crystal & space group & case & functional & remark & result & experiment \\
\hline
GaIn$_7$P$_6$As$_2$ & Pm & - & DFT-HSE06 & - & theoretical largest E$_g$ near the Fermi energy 1.146 eV; theoretical energy gap between occupied and unoccupied states 1.146 eV & - \\
magnesium aluminate & Cmcm & phosphorus-on-magnesium substitution (P$_\text{Mg}$), 10% P doping & DFT-HSE06 & - & theoretical largest E$_g$ near the Fermi energy 2.800 eV; theoretical energy gap between occupied and unoccupied states 2.800 eV; net spin magnetization integrated over the cell 1 Bohr magnetons; highest spin moment of any atom 0.267 Bohr magnetons & - \\
Ca$_8$N$_4$Se & I$\bar{4}$m2 & - & DFT-HSE06 & - & theoretical largest E$_g$ near the Fermi energy 1.305 eV; theoretical energy gap between occupied and unoccupied states 1.305 eV & - \\
cesium tetrachloroplatinate & P4/mmm & copper-on-platinum substitution (Cu$_\text{Pt}$), sublattice concentration 1/4 & DD-RSH-CAM & - & theoretical largest E$_g$ near the Fermi energy 6.649 eV; theoretical energy gap between occupied and unoccupied states 6.649 eV; net spin magnetization integrated over the cell 1 Bohr magnetons; highest spin moment of any atom 0.855 Bohr magnetons & - \\
BiMg$_7$Te$_8$ & P$\bar{4}$m2 & two solute atoms far from each other & WC & doubtful: the moment doesn't fit the electron count, so bands are partly filled on this k-mesh & theoretical largest E$_g$ near the Fermi energy 1.256 eV; theoretical energy gap between occupied and unoccupied states 0.000 eV & - \\
pyrite-type lead dioxide & Pa$\bar{3}$ & silver-on-lead substitution (Ag$_\text{Pb}$), sublattice concentration 1/8 & DFT-HSE06 & doubtful: the moment doesn't fit the electron count, so bands are partly filled on this k-mesh & theoretical largest E$_g$ near the Fermi energy 0.393 eV; theoretical energy gap between occupied and unoccupied states 0.000 eV; net spin magnetization integrated over the cell 0.750 Bohr magnetons; highest spin moment of any atom 0.331 Bohr magnetons & undoped PbO2 (β, P42/mnm): optical gap 1.7 eV \\
VTaO$_5$ & Pmc2$_1$ & neutral vanadium antisite on the tantalum site, supercell size: 28 atoms & GW (G0W0 from r2SCAN) & - & theoretical largest E$_g$ near the Fermi energy 2.870 eV; theoretical energy gap between occupied and unoccupied states 2.870 eV & - \\
Cd2SSe & Pmmn & - & r2SCAN0 & - & theoretical largest E$_g$ near the Fermi energy 1.607 eV; theoretical energy gap between occupied and unoccupied states 1.607 eV & - \\